* TiN (space group Fm-3m), Ga migration by the interstitial mechanism: DFT-r2SCAN (remark: not checked against measurements) migration energy for three-dimensional diffusion 1.40 eV, highest saddle-point energy along the Ga diffusion path relative to bulk Ga 11.95 eV
* cubic AlOs (space group Pm-3m), vacancy-mediated lithium diffusion, on the Os sublattice, in a pair with one Os vacancy: DFT-r2SCAN (remark: not checked against measurements; an upper bound; activation energies built on it missed their lab check) migration energy for three-dimensional diffusion 2.97 eV, energy of the highest solute–vacancy exchange transition state above the lowest-energy solute–vacancy pair 1.19 eV
* diffusion of the pair of substitutional Mn and a vacancy on Ni sites in bulk CsCl-type NiAl: RPBE (remark: not checked against measurements) Em 2.40 eV
* Nb4N3 (space group I4/mmm), Ag migration by the interstitial mechanism: PBEsol on r2SCAN geometries (remark: not checked against measurements) activation energy for migration within the (001) plane 3.47 eV, Em (3D), upper bound 4.23 eV, highest saddle-point energy along the Ag diffusion path relative to bulk Ag 9.10 eV
* hexagonal Si3Ti5 (space group P6_3/mcm), Ge(i) diffusion: DFT-r2SCAN (remark: not checked against measurements) migration energy along [001] 2.50 eV, Em (3D), upper bound 5.19 eV, highest saddle-point energy along the Ge diffusion path relative to bulk Ge 2.40 eV, energy cost of the true interstitial over the most stable form, where it replaces a host atom on its site 0.04 eV, Em for the direct interstitial mechanism, solute never residing on a host site 2.46 eV
* cubic HfN (space group Fm-3m), vacancy-mediated beryllium diffusion, on the N sublattice, in a pair with one N vacancy: RPBE on r2SCAN geometries (remark: not checked against measurements; activation energies built on it missed their lab check) migration energy for three-dimensional diffusion 3.83 eV, energy of the highest solute–vacancy exchange transition state above the lowest-energy solute–vacancy pair 3.83 eV
* diffusion of the Cu self-interstitial along the coincidence interface of Al-terminated θ-CuAl2(001) with N-terminated WC-type TaN(0001), 3:15 lattice match, 15° rotation, strains of 0.1% and -3.7% in TaN: DFT-PBEsol (remark: the same calculation in r2SCAN missed its lab check; an idealized interface) migration barrier along [010] 1.19 eV, migration barrier along [-100] 1.19 eV, migration barrier along the easiest direction, referenced to bulk 0.51 eV, migration barrier in the easiest direction minus the bulk's, plus the segregation energy -0.77 eV
* diffusion of the interstitial H along the coincidence interface of RuAl(110) with Si-terminated 3C-SiC(111), 13:20 lattice match, 16.1° rotation, strains of 0.8% and -1.3% in SiC: RPBE (remark: the same calculation in r2SCAN missed its lab check; an idealized interface) migration barrier along [001] 0.88 eV, migration barrier along [1-10] 0.88 eV, migration barrier along the easiest direction, referenced to bulk 0.68 eV, migration barrier in the easiest direction minus the bulk's, plus the segregation energy 0.00 eV
* orthorhombic RhSi (space group Pnma), vacancy-mediated sodium diffusion, Si sublattice, paired with V_Si, lattice parameters b < a < c: DFT-r2SCAN (remark: not checked against measurements; activation energies built on it missed their lab check) migration energy along [010] 1.20 eV, Em (3D), upper bound 2.04 eV, energy of the highest solute–vacancy exchange transition state above the lowest-energy solute–vacancy pair 0.39 eV
* orthorhombic MoN (space group Pnma), interstitial vanadium diffusion, lattice constants b < c < a: DFT-r2SCAN (remark: not checked against measurements; the perfect host can distort, which makes this less sure) migration energy along [010] 2.79 eV, activation energy for migration within the (001) plane 3.01 eV, migration energy for three-dimensional diffusion 3.19 eV, highest saddle-point energy along the V diffusion path relative to bulk V 7.64 eV
* hexagonal AlCTa2 (space group P6_3/mmc), W(i) diffusion: HSE06 on r2SCAN geometries (remark: not checked against measurements; a hybrid on so coarse a k-mesh is unreliable in a metal) activation energy for migration within the (001) plane 1.31 eV
* hexagonal CW (space group P-6m2), vacancy-mediated osmium diffusion, on the C sublattice, in a pair with one C vacancy: DFT-r2SCAN (remark: not checked against measurements; an upper bound; activation energies built on it missed their lab check) activation energy for migration within the (001) plane 4.06 eV, Em (3D), upper bound 5.11 eV, energy of the highest solute–vacancy exchange transition state above the lowest-energy solute–vacancy pair 3.74 eV
* tetragonal Mo2N (space group I4_1/amd), Fe(i) diffusion: optB86b-vdW on r2SCAN geometries (remark: not checked against measurements; the host's order may not be its lowest; the perfect host can distort, which makes this less sure) migration energy for three-dimensional diffusion 1.21 eV, highest saddle-point energy along the Fe diffusion path relative to bulk Fe 4.21 eV
* tetragonal MoSi2 (space group I4/mmm), Sn(i) diffusion: DFT-r2SCAN (remark: not checked against measurements) activation energy for migration within the (001) plane 2.77 eV
* NbSi2 (space group P6222), K migration by the vacancy mechanism, on Si's site, paired with a vacancy of Si: PBEsol on r2SCAN geometries (remark: not checked against measurements; activation energies built on it missed their lab check) migration energy along [001] 2.34 eV, Em (3D), upper bound 2.70 eV, energy of the highest solute–vacancy exchange transition state above the lowest-energy solute–vacancy pair 2.20 eV
* Ti adatom on the C49 TiSi2(110) slab terminated by a layer of Si atoms, topmost atoms moved to the most favorable positions found, as-cut periodicity retained: DFT-PBEsol (remark: the same calculation in r2SCAN missed its lab check on pure metals' adatoms; its lowest form is Si vacancy plus Ti on Si's site plus 2 × Si adatom; a lower path may exist; a lower form of the defect may exist; may not be converged with the cell's size; may include the magnetism of the slab's underside; uses lower magnetic states in which it wasn't relaxed; this form of the face wouldn't be stable in equilibrium) migration barrier along [001] 1.12 eV, diffusion activation energy Q = E_f + Em along [001], stoichiometric crystal at 300 °C 2.27 eV, Em along [001] (from the lowest metastable state on the path) 1.01 eV, transition-state energy relative to the unreconstructed defect for migration along [001] 0.73 eV, Em (⊥ [001]) 2.45 eV, sum of formation and migration energies for diffusion across [001], stoichiometric composition at 300 °C 3.60 eV
* hexagonal B2Nb (space group P6/mmm), Cr(i) diffusion: optB86b-vdW on r2SCAN geometries (remark: not checked against measurements) activation energy for migration within the (001) plane 1.38 eV, migration energy for three-dimensional diffusion 2.40 eV, highest saddle-point energy along the Cr diffusion path relative to bulk Cr 8.27 eV, energy cost of the true interstitial over the most stable form, where it replaces a host atom on its site 1.32 eV, Em for the direct interstitial mechanism, solute never residing on a host site 0.06 eV
* tetragonal CNTi2 (space group I4_1/amd), vacancy-mediated tin diffusion, ordered compound, not a random alloy, X_Ti–V_Ti pair (X = migrating atom): optB86b-vdW on r2SCAN geometries (remark: not checked against measurements; activation energies built on it missed their lab check) migration energy for three-dimensional diffusion 4.34 eV, energy of the highest solute–vacancy exchange transition state above the lowest-energy solute–vacancy pair 2.27 eV
* hexagonal CMo (space group P-6m2), vacancy-mediated rhenium diffusion, on the Mo sublattice, in a pair with one Mo vacancy: optB86b-vdW on r2SCAN geometries (remark: not checked against measurements; a structure wasn't relaxed in its final electronic state; activation energies built on it missed their lab check) migration energy along [001] 3.35 eV, Em (3D), upper bound 4.05 eV, energy of the highest solute–vacancy exchange transition state above the lowest-energy solute–vacancy pair 3.35 eV
* Hf (space group P63/mmc), Na migration by the vacancy mechanism, on Hf's site, paired with a vacancy of Hf: PBEsol on r2SCAN geometries (remark: not checked against measurements) migration energy for three-dimensional diffusion 1.02 eV, energy of the highest solute–vacancy exchange transition state above the lowest-energy solute–vacancy pair 0.39 eV, Eb(solute–vacancy), with Eb > 0 for attraction 0.18 eV
* cubic AlSc (space group Pm-3m), vacancy-mediated gold diffusion, on the Al sublattice, in a pair with one Al vacancy: optB86b-vdW on r2SCAN geometries (remark: not checked against measurements; the whole cell distorts, so it may depend on the cell's size; an upper bound; activation energies built on it missed their lab check) migration energy for three-dimensional diffusion 2.49 eV, energy of the highest solute–vacancy exchange transition state above the lowest-energy solute–vacancy pair 1.72 eV
* diffusion of the interstitial N along the Σ11 (113)[1-10] symmetric tilt grain boundary in fluorite NiSi2: DFT-PBEsol (remark: not checked against measurements; some host atoms leave their sites in the lowest form) migration barrier along [1-10] 1.58 eV, migration barrier along [33-2] 1.58 eV, migration barrier along the easiest direction, referenced to bulk 1.23 eV, migration barrier in the easiest direction minus the bulk's, plus the segregation energy -0.47 eV
* hexagonal Pd2Si (space group P-62m), vacancy-mediated lanthanum diffusion, on the Pd sublattice, in a pair with one Pd vacancy: DFT-r2SCAN (remark: not checked against measurements; the whole cell distorts, so it may depend on the cell's size; activation energies built on it missed their lab check) activation energy for migration within the (001) plane 1.43 eV, Em (3D), upper bound 2.63 eV, energy of the highest solute–vacancy exchange transition state above the lowest-energy solute–vacancy pair 1.39 eV
* hexagonal NNb (space group P-6m2), vacancy-mediated iron diffusion, on the N sublattice, in a pair with one N vacancy: DFT-r2SCAN (remark: not checked against measurements; activation energies built on it missed their lab check) activation energy for migration within the (001) plane 3.58 eV, Em (3D), upper bound 5.47 eV, energy of the highest solute–vacancy exchange transition state above the lowest-energy solute–vacancy pair 2.10 eV